{"compound": "Sb₆S₂Se₂Te₅", "space_group": "C2/m, no. 12", "system": "two-dimensional structure, number of layers: 2", "method": "HISS", "remark": "doubtful: this k-mesh is coarse for a metal", "valence band maximum below the vacuum level [eV]": 5.39}
{"compound": "Ca2SnS4", "space_group": "Pbam", "system": "(100) surface, 10.6 Å film", "method": "r2SCAN meta-GGA", "valence band maximum below the vacuum level [eV]": 5.60}
{"compound": "La2AsSb", "space_group": "P63/mmc", "system": "(11-20) surface, 4.4 Å film", "method": "WC", "valence band maximum below the vacuum level [eV]": 3.57}
{"compound": "SrSnS₂", "space_group": "P2₁/m, no. 11", "system": "(100) surface plane, film 8.4 angstroms in thickness", "method": "DFT-LDA", "valence band maximum below the vacuum level [eV]": 4.49}
{"compound": "Cs₂GeBr₆", "space_group": "Fm3̄m, no. 225", "system": "(110) surface plane, film 11.3 angstroms in thickness", "method": "HSE03", "valence band maximum below the vacuum level [eV]": 6.97}
{"compound": "BaThSb2", "space_group": "R-3m", "system": "(11-20) surface, 9.2 Å film", "method": "HLE17", "valence band maximum below the vacuum level [eV]": 4.41}
{"compound": "InSbS₄", "space_group": "P2/m, no. 10", "system": "two-dimensional structure, number of layers: 3", "method": "rev-vdW-DF2", "valence band maximum below the vacuum level [eV]": 6.47}
{"compound": "InGa₃Al₂P₆", "space_group": "C2, no. 5", "system": "(100) surface plane, film 11.7 angstroms in thickness", "method": "r2SCAN meta-GGA", "valence band maximum below the vacuum level [eV]": 5.70}
{"compound": "14H-plumbous iodide", "system": "two-dimensional structure, number of layers: 4", "method": "TASK", "valence band maximum below the vacuum level [eV]": 6.61}
{"compound": "SiBiTe3", "system": "sheet", "method": "r²SCAN+rVV10", "valence band maximum below the vacuum level [eV]": 5.56}
{"compound": "BaSbSe₂F", "space_group": "P2₁/c, no. 14", "system": "two-dimensional structure, number of layers: 2", "method": "PBEsol+D3(BJ)", "valence band maximum below the vacuum level [eV]": 5.57}
{"compound": "ScSiSe₃", "system": "Ge at the Si position in a sheet, substitution level 1/8", "method": "HSE06 hybrid DFT", "valence band maximum below the vacuum level [eV]": 6.77}
{"compound": "BaAuSn", "space_group": "Imm2", "system": "(100) surface, 4.9 Å film", "method": "r2SCAN meta-GGA", "valence band maximum below the vacuum level [eV]": 2.83}
{"compound": "CdZnS₂", "space_group": "I4̄2d, no. 122", "system": "(110) surface plane, film 6.0 angstroms in thickness", "method": "r2SCAN meta-GGA", "valence band maximum below the vacuum level [eV]": 6.19}
{"compound": "PtTeSe₄", "space_group": "P1̄, no. 2", "system": "two-dimensional structure, number of layers: 2", "method": "optB88-vdW", "valence band maximum below the vacuum level [eV]": 5.27}
{"compound": "PdTeO₃", "space_group": "P2₁/m, no. 11", "system": "two-dimensional structure, 1L", "method": "mTASK", "valence band maximum below the vacuum level [eV]": 4.42}
{"compound": "KBaSb", "space_group": "P6₃/mmc, no. 194", "system": "(112̄0) surface plane, film 6.0 angstroms in thickness", "method": "r2SCAN meta-GGA", "valence band maximum below the vacuum level [eV]": 2.52}
{"compound": "HgZn2SSe2", "space_group": "Cm", "system": "(010) surface, 4.0 Å film", "method": "r²SCAN+D4+SOC", "valence band maximum below the vacuum level [eV]": 5.97}
{"compound": "CsLiCd₃O₄", "space_group": "Cm, no. 8", "system": "(010) surface plane, film 5.6 angstroms in thickness", "method": "HSE06 hybrid DFT", "valence band maximum below the vacuum level [eV]": 5.20}
{"compound": "Sr2GeNAs", "space_group": "P21/m", "system": "(010) surface, 7.9 Å film", "method": "DFT-LDA", "valence band maximum below the vacuum level [eV]": 2.85}
{"compound": "HgI2", "system": "sheet", "method": "r2SCAN meta-GGA", "valence band maximum below the vacuum level [eV]": 6.72}
{"compound": "anticotunnite dilithium sulfide", "system": "(010) surface plane, film 3.8 angstroms in thickness", "method": "DFT (PBEsol)", "valence band maximum below the vacuum level [eV]": 4.29}
{"compound": "GeSi5", "space_group": "Pmn21", "system": "(100) surface, 7.7 Å film, hydrogen-capped", "method": "MS0", "valence band maximum below the vacuum level [eV]": 5.10}
{"compound": "MgSbSe₂Br", "space_group": "C2/m, no. 12", "system": "(010) surface plane, film 7.9 angstroms in thickness", "method": "TASK", "valence band maximum below the vacuum level [eV]": 6.05}